Calculated properties

cubic SrZrO3 (space group Pm-3m, no. 221)
functional: MACE-MPA-0 (machine-learned potential)
energy relative to the Cmcm phase: 47.05 meV per atom

MnFePtNi5 (space group P4/mmm, no. 123)
functional: BLYP
remark: doubtful: it includes the strain energy of another functional's geometry
enthalpy of formation: -0.11 eV/atom

In4AlGaPAs5 (space group Cm, no. 8)
functional: revTPSS
computed Eg: 0.28 eV

TaNbV2O10 (space group Amm2, no. 38), +3% biaxial strain in the (001) plane
functional: PW91
total energy per atom referenced to zero strain: 14.82 meV per atom
direction-averaged in-plane stress σip (positive for tension): 4.851 GPa

WMo3Te8 (space group Pmm2)
functional: rev-vdW-DF2
remark: doubtful
CBM effective mass: 0.48 m₀

TaMoCo6 (space group P-6m2), -1.5% biaxial strain in the (0001) plane
functional: EAM (force field)
total energy per atom referenced to zero strain: 6.454 meV per atom
direction-averaged in-plane stress σip (positive for tension): -5.912 GPa

Zr4CoIr3Sb4 (space group P-43m, no. 215)
functional: LDA
volume per atom: 19.8 Å^3/atom

ReSSe (space group P-3m1, no. 164)
functional: LDA (VWN)
DOS near EF (about ±0.2 eV): 0.629 states/eV per atom

BaHfIr6Si4 (space group P6/mmm, no. 191)
functional: GGA-PBE
remark: doubtful
DOS near EF (about ±0.4 eV): 0.355 states/eV per atom

Sn2ScTaO6 (space group Fm-3m, no. 225), at 10 GPa
functional: LAK
CBM effective mass: 0.28 m₀

c-HfO2
functional: revPBE
remark: doubtful: it includes the strain energy of another functional's geometry
enthalpy of formation: -3.20 eV/atom
experiment: HfO2 (monoclinic, P21/c): formation enthalpy -1144.7 kJ/mol, or -3.9547 eV/atom (298 K)

BiFeO3 (space group R3m, no. 160)
functional: GGA-PBEsol
magnetic moment: 0.61 Bohr magnetons per atom
experiment: BiFeO3 (perovskite): saturation moment per atom 0.01 μB (in a saturating field, 5 K, weak ferromagnetism of canted antiferromagnet, epitaxial film, SQUID magnetometry)